DFT-r2SCAN gives monoclinic Pt7Ni3 [C2/m, no. 12] a cell volume per atom of 14.1 A^3/atom.